Computed values

Within WC, PbZn4Au5 in P4/mmm is found to have a D(E) averaged from about 0.2 eV below to about 0.2 eV above EF of 0.277 states/eV per atom.